## the reaction MoOCl4* + H* → MoOCl3* + HCl* on Si-terminated tetragonal MoSi2(112) precovered with 7.3 H per nm², 1.24 nm² cell
harmonic transition-state theory on rev-vdW-DF2 results
remark: this method missed its lab check on clean surfaces' barriers; the layer rearranges into a higher form than its reference, and a lower one may exist; the surface itself rearranges; the barrier may be too low, as DFT didn't follow the whole path; DFT didn't follow the whole path; may be too fast, as any rise to the separated fragments isn't counted; further bonds break past the saddle
log10 of the forward reaction rate per site in s⁻¹ at unit coverages and 200 °C: -8.2
log10 of the forward reaction rate per site in s⁻¹ at unit coverages and 300 °C: -4.5
log10 of the forward reaction rate per site in s⁻¹ at unit coverages and 400 °C: -1.8

## clean Si-Co-Si trilayer-terminated CoSi$_2$(111), Cl atom (bonded to Si of the surface) of reacted MoOCl4 (split into Cl2MoO (on Co and Si), Cl (on Si) and Cl (on Co and Si)), adsorbate coverage of 0.91 per nm²
r²SCAN+rVV10 results
remark: other products may be lower
length of the Cl-Si bond to the substrate: 2.08 angstrom
height h above the top non-H atom of the adsorbate-free slab: 2.6 angstrom

## MoBr* dissociation to Mo* + Br* on Si-precovered (14.8 nm⁻²) Si-terminated Mo$_3$Si(110), lateral cell area: 1.35 nm²
harmonic transition-state theory on optB88-vdW//rev-vdW-DF2 results
remark: the same calculation in rev-vdW-DF2 missed its lab check on clean surfaces' barriers; the surface itself rearranges; the layer has a lower arrangement that the search missed; the layer rearranges into a higher form than its reference, and a lower one may exist
log10 of the forward rate constant in s⁻¹ at 200 °C: 3.6
log10 of the forward rate constant in s⁻¹ at 300 °C: 5.1
log10 of the forward rate constant in s⁻¹ at 400 °C: 6.1
log10 of the site-normalized backward rate constant in s⁻¹ at unit coverages, 300 °C: 10.8

## reaction Hf(cyclo[CCHCHCHCH])Cl3* → HfCl3* + cyclo[CCHCHCHCH]* on Hf/N-terminated HfN(100)
harmonic transition-state theory on r²SCAN+rVV10//rev-vdW-DF2 results
remark: the same calculation in rev-vdW-DF2 missed its lab check on barriers
log10 of the forward rate constant in s⁻¹ at 200 °C: -11.3
log10 of the forward rate constant in s⁻¹ at 300 °C: -7.0
log10 of the forward rate constant in s⁻¹ at 400 °C: -4.0
log10 of the site-normalized backward rate constant in s⁻¹ at unit coverages, 300 °C: 4.0

## product complex of the gas-phase silylation Sc(Me-amd)Cp2 + Si2H6 → Sc(SiH3)Cp2 + SiH3N(C(CH3)(NCH3))(CH3), singlet; Me-amd: N,N'-dimethylacetamidinate
PBE0-D3(BJ)//ωB97X-D3(BJ) results
remark: not checked against measurements
H$_{rel}$ (298 K, separated reactants as zero): 55.3 kJ/mol

## amorphous In-Zn mixed oxide with a molar In-to-Zn ratio of 1:1, O atom (bonded to 2 In and 1 Zn; 2.68 Å from the defect) at an O vacancy holding two H (charge +2; as one H on metal and a hydroxyl; the missing O was bonded to 2 In and 2 Zn; nearest metals Zn at 1.9 Å, In at 2.1 Å, Zn at 2.6 Å, In at 3.0 Å and In at 3.6 Å)
DFT (r2SCAN) results
remark: not checked against measurements; a learned potential made the glass; without the cell's charged background, about 0.2 eV higher per unit of positive charge; with the core hole its sign may differ
initial-state O 1s core-level binding energy shift relative to the O average in the defect-free film: -0.02 eV
initial-state O 1s core-level binding energy shift relative to the same atom in the defect-free structure: -0.01 eV

## HfC [Fm$\bar{3}$m, cubic], vacancy-assisted Ru migration, substituting for Hf, as a complex with a vacant Hf site
PBEsol on r²SCAN geometries results
remark: not checked against measurements; a lower path may be missing; activation energies built on it missed their lab check
E$_m$ (3D): 4.38 eV
highest saddle-point energy for solute jumps, relative to the most stable solute–vacancy pair: 3.64 eV

## β-Si3N4 [P63/m], Hf on Si's site next to Si on N's site, charge -2, spin 1/2, on the N site with 3 Si at a mean 1.74 Å, about C1 symmetry, nucleus: Si with 1 N at 2.21 Å and 2 Si at 2.39 to 2.46 Å, part of the defect and with the most spin
r²SCAN on HSE06 geometries results
net spin within the atom's Voronoi cell: 0.304 electrons